Computed values

- CdF2(111) surface, top Cd atom (originally bonded to 7 F) carrying 2 Br (the surface has 2 F fewer), 1.50 nm² cell: r²SCAN+rVV10 Cd Bader charge 1.39 e, net Bader charge of all ligands -1.04 e, displacement of the Cd atom toward the vacuum 0.05 Å, shortest Cd-surface bond distance, d_min 2.30 Å, number of surface atoms still bonded to the Cd atom 5